Computed values

| formula | symmetry | method | calculated excess of the least direct gap over the band gap by G0W0, before the exciton [eV] |
|---|---|---|---|
| NbBO4 | #141 | G0W0@r²SCAN | 0.00 |